r²SCAN+rVV10 run on bare W(110), reaction WF6 → WF5* + F* at a full inhibitor layer of butanethiol (bound by BuSH → C4H9S* + ½ H2; 6.1 per nm²), less one molecule per cell,, 1.48 nm² cell (remark: the inhibitors move aside, over an unknown barrier; the reference layer relaxed to a lower form) finished: reacting W-F distance at the transition state (shorter of two) = 2.25 Å, reacting W-F distance at the transition state (longer of two) = 2.64 Å, reacting W-W distance at the transition state = 3.21 Å